{"formula": "La3NiCu3", "sg": "C2/m", "xc": "r²SCAN", "density of states at the Fermi level [per eV per atom]": 0.59}